DFT results

| compound | space group | case | theory | remark | electron work function [eV] |
|---|---|---|---|---|---|
| D019 WCo₃ | No. 194 | (101̄1) surface plane, terminated by WCo over 2 Co | r2SCAN meta-GGA | - | 4.29 |
| NiSbTe | No. 31 | (010) surface plane, terminated by Ni over Te | r2SCAN meta-GGA | - | 4.61 |
| C15 ZrZn2 | Fd-3m | (111) surface, ending in Zr over Zn | r2SCAN meta-GGA | - | 3.60 |
| Na₄AuTl | No. 69 | (010) surface plane, terminated by Na₂Tl₂ over 3 Na | r2SCAN meta-GGA | - | 3.08 |
| TiNb₄In | No. 65 | (010) surface plane, terminated by TiIn over Nb | r2SCAN meta-GGA | - | 4.38 |
| CoNi₇ | No. 187 | (101̄0) surface plane, terminated by 2 Ni over 2 Ni and 2 Ni | r2SCAN meta-GGA | - | 4.77 |
| Ti₆Pt₇Al₁₆ | No. 225 | (110) surface plane, terminated by Ti (out of Ti₂Al₂) over Ti₂Pt₃Al₈, Ti₂Al₂ and 2 Al | r2SCAN meta-GGA | - | 4.47 |
| Ti₃Mn₂In | No. 123 | (001) surface plane, terminated by Ti over Mn | r2SCAN meta-GGA | - | 3.29 |
| CsV₂OS₂ | No. 123 | (001) surface plane, terminated by half a plane of Cs over S | r2SCAN meta-GGA | The work function lies outside the usual range, so it may be wrong | 0.76 |
| CaY₄Ag₅ | No. 123 | (100) surface plane, terminated by 3 Ag (out of 5 Ag) over CaY₄ | r2SCAN meta-GGA | - | 3.81 |
| YMgCu₂ | No. 194 | (101̄0) surface plane, terminated by 2 Mg over YCu₂ | r2SCAN meta-GGA | - | 3.38 |
| Ti₃PtGa₂ | No. 123 | (001) surface plane, terminated by Ga over Ti and Ga | r2SCAN meta-GGA | - | 4.10 |
| Mg₄Rh₃Cu | No. 139 | (001) surface plane, terminated by 2 Mg over 2 Rh | r2SCAN meta-GGA | - | 3.02 |
| CaAuAl₄Ge₂ | No. 166 | (101̄1) surface plane, terminated by half a plane of Ca over Al | r2SCAN meta-GGA | - | 3.68 |
| SrIrPtSn2 | P4/nmm | (001) surface, ending in Sr over Ir | r2SCAN meta-GGA | - | 2.14 |
| Mo15S19 | P63/m | (0001) surface, ending in S over 3 Mo, 3 S and Mo3S3 | r2SCAN meta-GGA | - | 5.69 |
| BaAu2InSn | P4/nmm | (001) surface, ending in In over 2 Au | r2SCAN meta-GGA | - | 4.03 |
| ZrFe₄Si₂ | No. 58 | (110) surface plane, terminated by Fe over Fe and FeSi | r2SCAN meta-GGA | - | 4.00 |
| NbMo₄ | No. 12 | (100) surface plane, terminated by Mo over Mo, Mo and Mo | r2SCAN meta-GGA | - | 3.98 |
| CaMgAu | No. 62 | (101) surface plane, terminated by CaAu over Ca | r2SCAN meta-GGA | - | 2.94 |
| LuNiSn₄ | No. 65 | (130) surface plane, terminated by Sn over Sn and Sn | r2SCAN meta-GGA | - | 4.40 |
| Ti₆Rh₇Al₁₆ | No. 225 | (110) surface plane, terminated by Ti (out of Ti₂Al₂) over Ti₂Rh₃Al₈ | r2SCAN meta-GGA | - | 4.47 |
| BaSr₃Ir | No. 4 | (101) surface plane, terminated by Sr over Sr and Ir | r2SCAN+rVV10 | - | 2.50 |
| full-Heusler Co₂CrAl | - | (111) surface plane, terminated by half a plane of Co over Al | r2SCAN meta-GGA | - | 3.88 |
| Ca₂Co₆P₅ | No. 139 | (101) surface plane, terminated by Co over P, P, Co and Ca | r2SCAN meta-GGA | - | 4.40 |
| La₅Si₃ | No. 140 | (001) surface plane, terminated by half a plane of Si over 2 La | r2SCAN meta-GGA | - | 3.04 |
| Cu₂AlS₃ | No. 44 | (011) surface plane, terminated by half a plane of Cu over S and Al | r2SCAN meta-GGA | - | 6.37 |
| SmCu2In | Fm-3m | (111) surface, ending in Sm over Cu | r2SCAN meta-GGA | - | 2.40 |
| LaIrSi | No. 198 | (100) surface plane, terminated by Ir over La | r2SCAN meta-GGA | - | 3.38 |
| Hf₅AlSn₂ | No. 140 | (110) surface plane, terminated by Hf₂Sn₂ over 2 Hf | r2SCAN meta-GGA | - | 4.28 |
| TiNb4S8 | P63/mmc | (0001) surface, ending in half a plane of Ti over 4 S | r2SCAN meta-GGA | - | 3.82 |
| ZnWN₂ | No. 186 | (101̄1) surface plane, terminated by W over N | r2SCAN meta-GGA | - | 4.63 |